DFT results

clean (0001) surface of β-Si₃N₄, C atom (in CF2; bonded to 2 F, and to N of the surface) of reacted CF4 (split into CF2 (on N) and 2 × F (on Si)), adsorption density 0.67 nm⁻² / r2SCAN+rVV10 (remark: the surface is metastable, as it has a lower form; other products may be lower) / d(C–F): 1.31 angstrom / adsorbate–surface C–N bond length: 1.23 angstrom / z − z(top heavy atom of the adsorbate-free surface): 1.9 angstrom
amorphous GaZnO_x (Ga/Zn = 1/2), 11 O atoms (those within 4 Å of the defect) at an O vacancy (charge +2; the missing O was bonded to 1 Ga and 2 Zn; nearest metals Zn at 2.1 Å, Zn at 2.1 Å, Ga at 2.5 Å, Zn at 2.9 Å and Zn at 3.3 Å) / r²SCAN (remark: not checked against measurements; a learned potential made the glass; includes a lasting rearrangement of the glass; without the cell's charged background, about 0.2 eV higher per unit of positive charge) / average defect-induced change in the initial-state O 1s binding energy of the same atoms: 0.47 eV
reaction cyclo[C(CH3)(NCH3)N(CH3)SiH2]* → SiH2C(CH3)(NCH3)2* on Ni/Si-terminated NiSi(010) (axes b < a < c) / harmonic transition-state theory on optB88-vdW//rev-vdW-DF2 (remark: the same calculation in rev-vdW-DF2 missed its lab check on barriers; a bond is so stretched that an adsorbate may be little more than its pieces; the barrier may be far too high, as the path may not begin at the reactant's lowest pose; only an estimate, as no saddle converged) / lg(k_fwd/s⁻¹) at 200 °C: 10.0 / lg(k_fwd/s⁻¹) at 300 °C: 10.6 / lg(k_fwd/s⁻¹) at 400 °C: 11.0
the product complex of the gas-phase reaction Al(CH3CH(CH3)O)(CH3)2 + Si(NH2)(OSiH3)3 → Al(CH3CH(CH3)O)(CH3)(NH2) + Si(CH3)(OSiH3)3, singlet; second reactant: a molecular model of an amino group on oxide; surface modeled: silicon oxynitride / ωB97M-V//ωB97X-D3(BJ) (remark: not checked against measurements) / ΔH(298 K) relative to separated reactants: -126.7 kJ mol⁻¹
CHC* → CH* + C* on Al/Co-terminated CoAl(110) / RPBE//rev-vdW-DF2 (remark: not checked against measurements) / reaction energy E_rxn, non-interacting separate adsorbates: 0.04 eV
Si₂H₆* → 2 SiH₃* on Si-terminated NiSi₂(111) with 15.6 nm⁻² of preadsorbed Ni, 1.15 nm² surface supercell / rev-vdW-DF2 (remark: this method missed its lab check on clean surfaces' barriers; the surface itself rearranges; an adsorbate has partly split) / activation energy from the adsorbed reactant: 0.41 eV
θ-CuAl₂(101), Al/Cu-terminated, covered by an atomic Cl adlayer, 1.41 nm² surface supercell / r2SCAN+rVV10//rev-vdW-DF2 (remark: not checked against measurements) / ΔEf per adsorbate at 0.7 nm^-2 vs. Cl₂(g), mean: -2.68 eV / ΔEf per adsorbate at 2.8 nm^-2 vs. Cl₂(g), mean: -2.67 eV / ΔEf per adsorbate at 4.3 nm^-2 vs. Cl₂(g), mean: -2.66 eV / ΔEf per adsorbate at 5.7 nm^-2 vs. Cl₂(g), mean: -2.54 eV
hexagonal SnAu [P6₃/mmc, No. 194], brittle cleavage parallel to the (10-10) crystallographic plane, NiAs-type, cut at an interlayer spacing of 1.26 Å, symmetric Sn termination / r2SCAN+rVV10 on r2SCAN geometries (remark: not checked against measurements) / Griffith work of fracture after relaxation in a 1×1 in-plane cell (both fracture surfaces together): 1.611 J/m^2 / ideal work of separation W_sep to create two unrelaxed surfaces: 1.727 J/m^2 / ideal cleavage strength (rigid separation, estimated at the opening where the r2SCAN stress peaks): 9.91 GPa
P substituting for Ta in amorphous Ta₄₀W₃₅Si₂₅, average over sites / r²SCAN (remark: a learned potential made the glass) / Bader charge of P: -1.17 e / QTAIM atomic volume of P: 17.0 Å³ / m_P: 0 μ_B / distance from P to its nearest neighbor: 2.44 angstrom
the reaction SiH3N(CH3)2* → N(CH3)2* + SiH3* on Si-terminated tetragonal WSi2(112) precovered with 18.5 W per nm², 1.24 nm² cell / rev-vdW-DF2 (remark: this method missed its lab check on clean surfaces' barriers; the barrier may be too high, as the path starts above the reactants' lowest state; the layer is metastable; further bonds break past the saddle) / transition-state level on the energy profile, with the gas-phase reactant as zero: -2.98 eV
4H-silicon carbide, defect pair of substitutional beryllium on the silicon site and interstitial oxygen, lowest-energy structure taken separately for each charge / HSE (remark: a charge isn't stable at this strain; not checked against measurements) / ΔE_form (-2% biaxial strain, (001) plane, q = -1, EF at VBM): 304 meV
the aqueous oxidation of the Ge-Ge bond of GeH(GeH3)(OH)-GeH3 (a cluster model of germanium) by H2O2 with HCl, 3 further explicit waters, etchant at 1 mol/L, its parts already together, multistep oxidation / ωB97M-V/SMD//B3LYP-D4 (remark: this method missed its lab check; no saddle was found, so a constrained structure stands in for it) / electronic energy of TS1 (Ge–O bond formation) relative to the isolated reactants: -29.9 kJ mol⁻¹
zinc-blende gallium arsenide [F-43m, No. 216], defect pair of substitutional oxygen on the arsenic site and a vacant gallium site, spin-polarized, total moment 1 μB at charge state -1 and 0 μB at charge state -2 / r2SCAN + one-dimensional multiphonon theory with HSE06 coupling (remark: other routes probably dominate; such values missed their lab check badly, and real capture can be far faster) / direct non-radiative multiphonon capture cross-section for electrons at 300 K, defect initially in charge state -1: 2.4e-22 cm²
SiO₂ (amorphous, surface OH: 4.1 nm⁻²), band of the N-C stretch of CH3 bonded to N (mixed with the C-C stretch of CH3 bonded to C; one mode per cell) at the reacting site after the step (O)2Hf(NEtMe)2* + H2O → (O)2Hf(NEtMe)(OH)* + HNEtMe (earlier: Hf(NEtMe)4 binds at O-H and loses NEtMe as HNEtMe, then the grafted group loses NEtMe as HNEtMe to another O-H), 1.5 nm² supercell / rev-vdW-DF2 (remark: one small patch, and a learned potential made the glass; the product may have lower forms) / average length of the bonds undergoing the stretching vibration: 1.461 angstrom
H diffusion along the coincidence interface of Cu(111) with Si-terminated 3C-SiC(111), matched at 13:9 surface cells, rotated by 13.9°, SiC strained by -1.4% and -1.4% / RPBE (remark: the same calculation in r2SCAN missed its lab check; an idealized interface) / migration activation energy Em of the H interstitial along [-101]: 0.34 eV / migration activation energy Em of the H interstitial along [1-21]: 0.34 eV
monolayer AlInSSe₂ in the α-In₂Se₃ structure (bottom to top: Se-Al-S-In-Se), relaxed from a polar seed structure with metal-anion tetrahedra below and octahedra above / r²SCAN (remark: not checked against measurements) / Ev vs. top-surface vacuum level: -6.492 eV / CBM vs. vacuum (top surface): -4.824 eV
single Co adatom on one layer of pseudomorphic Cu on Pt(111) / transition-state theory on r2SCAN+rVV10 (remark: not checked against measurements; it's partly embedded in the top layer; the added element's arrangement is assumed; only a scale, as the barrier is under 3 kT) / hopping rate per path in the easiest direction at 100 °C: 3.9e+11 s⁻¹ / hopping rate per path in the easiest direction at 250 °C: 7.9e+11 s⁻¹ / hopping rate per path in the easiest direction at 400 °C: 1.2e+12 s⁻¹
SiH₃Cl* → SiH₂Cl* + H* step on Si-terminated TaSi₂(10-12) at a N(CH₃)₂ precoverage of 3.9 nm⁻², 1.53 nm² surface supercell / harmonic transition-state theory on rev-vdW-DF2 (remark: this method missed its lab check on clean surfaces' barriers; a pose with a barely broken bond is lower; an adsorbed state may be short-lived; the saddle has no imaginary mode on a rigid slab; the layer rearranges into a higher form than its reference, and a lower one may exist) / lg(k_fwd/s⁻¹) at 200 °C: 10.3 / lg(k_fwd/s⁻¹) at 300 °C: 10.4 / lg(k_fwd/s⁻¹) at 400 °C: 10.5
the aqueous oxidation of the Si-Si bond of SiF3-SiH3 (a cluster model of silicon) by ClO⁻, 3 further explicit waters, etchant at 1 mol/L, multistep oxidation / ωB97M-V/SMD//B3LYP-D4 (remark: this method missed its lab check; the change with temperature is unreliable; only the oxidant's O transfer was searched, and its Cl transfer may be much faster) / effective activation Gibbs energy at 80 °C (maximum rise above the lowest preceding minimum, reactants included): 61.5 kJ mol⁻¹ / log10 k (Eyring, per bond, k in s⁻¹, 80 °C, 1 M etchant): 3.8
AlN(0001), with OH on three in four of the top Al atoms and H2O on the rest, surface O atom (bonded to 2 H and Al; donating an H bond to O; level with the adsorbate-free surface's top heavy atom) beside intact adsorbed SiH2Cl2, coverage 1.00 per nm² / r2SCAN on r2SCAN+rVV10 geometries (remark: the slab has an unscreened polarization field; the surface is metastable, as it has a lower form; at best metastable, as a reacted form is lower; a bond of the surface opens) / initial-state Bader charge of O (no core hole): -1.42 e / Bader charge on O in the core-hole state, including the charge of the hole: -0.89 e
supported W_5 cluster on bare m-ZrO₂(-111), most stable structure that is 3D or stands on the surface / r2SCAN+rVV10 / minimum W-W interatomic distance in the cluster: 2.35 angstrom / shortest distance to a surface O atom: 2.02 angstrom / net Bader charge of the cluster: 0.97 e / total Hirshfeld spin moment of the cluster: 0.2 μ_B / adhesion energy of the cluster to the support, without cluster relaxation energy (positive = attractive): 8.27 eV
Al(CH3)3 adsorbed on Al-terminated RuAl(100) precovered with 11.2 CO per nm², 1.07 nm² cell / RPBE//rev-vdW-DF2 (remark: the same calculation in rev-vdW-DF2 missed its lab check on clean surfaces; it may split as it lands; it binds differently on the clean surface) / change in E_ads with respect to the pristine surface (positive = less strongly bound): 0.68 eV
InAlP2 [P-4m2], interstitial Ru / r2SCAN with HSE06 band edges (remark: a lower state may be missing) / most positive stable charge: 2 e
hexagonal lanthanum oxide [P-3m1, No. 164], substitutional iron on the lanthanum site, charge +3, spin 2, about C1 symmetry, nucleus: O with 1 Fe at 1.70 Å and 3 La at 2.65 to 2.94 Å, 1.7 Å from the atom with the most spin / HSE (remark: this charge is never the stable one; a lower, rearranged state exists) / Np↑ − Np↓ in the atom's PAW sphere: 0.091 electrons
reaction Sc(N(CH3)2)2* → Sc(N(CH3)2)* + N(CH3)2* on Sc/Si-terminated ScSi(010) (axes c < a < b) / RPBE//rev-vdW-DF2 (remark: the saddle has no imaginary mode on a rigid slab) / activation energy from the adsorbed reactant: 1.13 eV
rutile GeO2 [P42/mnm], Tc on Ge's site, charge 0, spin 3/2, about D2h symmetry, nucleus: O with 3 Ge at 1.87 to 1.92 Å, 3.46 Å from the atom with the most spin, mean of 4 alike / HSE / ¹⁷O A-tensor eigenvalue of smallest magnitude: -1.42 MHz / intermediate-magnitude principal value of the ¹⁷O hyperfine tensor: -1.60 MHz / ¹⁷O principal hyperfine coupling constant (largest in magnitude): -2.40 MHz / core contribution to the ¹⁷O Fermi contact term: 0.18 MHz
near-interface Si dangling bond with three Si back-bonds at SiO₂/Si(001) in model 3, 0.8 Å into the Si from interface 2, total charge 0, reaction: Si• + HCl → Si-Cl + H / r²SCAN (remark: one path at one site in one model; may include a change elsewhere in the stack; not checked against measurements) / ΔE(∞), reactants and products each at infinite separation: 1.16 eV
c-indium oxide, substitutional lithium on the indium site, C2 In site, +1 charge, spin-polarized with 1 unpaired electron(s), phonon–carrier scattering neglected, defect density 1e20 cm⁻³ / HSE06 (partly with r2SCAN force constants) + T-matrix and Boltzmann transport (remark: the same calculation in r2SCAN missed its lab check on dopants that give free carriers; the defect's scattering is probably a little low; leaves out scattering by the defect's spin or reorientation; rough, as an atom is too loosely held to be harmonic) / lattice thermal conductivity at 300 K with defect scattering from force-constant changes only: 9.17 W/mK
hydrolytic cleavage of the silicon–oxygen bond of the SiO₂ model compound Si(OH)F₂-OSiH₃ by H₃O⁺ in aqueous acid, 1 extra explicit H2O, etchant concentration 1 mol/L, stepwise via adduct / r2SCAN-D4/SMD//B3LYP-D4 (remark: this method missed its lab check; with so few waters the separated reactants lie too high, so the etchant seems too reactive) / ΔG of the reactant complex vs. separated reactants (25 °C): 30.4 kJ mol⁻¹ / Gibbs energy of activation Δ‡G for TS1 measured from the isolated reactants (formation of the Si-O bond, 25 °C): 63.9 kJ mol⁻¹ / free energy of intermediate 1 (adduct) at 25 °C with respect to the separated reactants: 59.4 kJ mol⁻¹ / free energy of the hydrogen-transfer transition state TS2 with respect to the isolated reactants at 25 °C: 104.1 kJ mol⁻¹ / G_rel of intermediate 2 (adduct, 25 °C, reference: reactants at infinite separation): 85.9 kJ mol⁻¹ / Gibbs energy of the third activated complex (breaking of the Si-O bond and transfer of H) minus that of the separated reactants at 25 °C: 82.6 kJ mol⁻¹
O vacancy near the interface of amorphous Al₂O₃ on monolayer MoS₂, 2.1 Å into the amorphous Al2O3 from interface 1, total charge +1, reaction: H in the O vacancy → the vacancy + H on a nearby anion / r2SCAN+rVV10 + harmonic transition-state theory (remark: one path at one site in one model; an end point may not be fully relaxed; may include a change elsewhere in the stack; the path dips below its start; only H's modes are counted; no tunnelling; not checked against measurements) / kf,H/kf,D at 125 °C: 1.5 / kf,H/kf,D at 400 °C: 1.5
a-Al₂O₃/(-201) β-Ga₂O₃ heterostructure, O vacancy with added H (charge +1; 0.9 Å into the amorphous Al2O3 from the interface; nearest its centre are H at 0.0 Å, Al at 1.7 Å and Al at 1.8 Å) in a stack / PBEsol on HSE06 geometries (remark: atoms' shifts narrowly missed their lab check; one small model of the interface; the glass has partly ordered) / initial-state shift in the 1s binding energy of one oxygen atom caused by the defect centered 3.2 Å away: 0.62 eV / initial-state shift in the 1s binding energy of one oxygen atom caused by the defect centered 3.3 Å away: 0.34 eV / initial-state shift in the 2p binding energy of one gallium atom caused by the defect centered 3.3 Å away: 0.33 eV
amorphous InZnO_x (In/Zn = 1/2), In atom (bonded to 4 O and 1 H; to 5 O without the defect; 1.95 Å from the defect) at an O vacancy holding one H (charge +1; as H on metal; the missing O was bonded to 2 In and 2 Zn; nearest metals Zn at 1.9 Å, In at 2.1 Å, In at 2.2 Å, Zn at 2.7 Å and Zn at 3.4 Å) / r²SCAN (remark: such values missed their lab check, which had only other elements; a learned potential made the glass; includes a lasting rearrangement of the glass) / ¹¹⁵In C_Q: 253 MHz / quadrupolar asymmetry: 0.46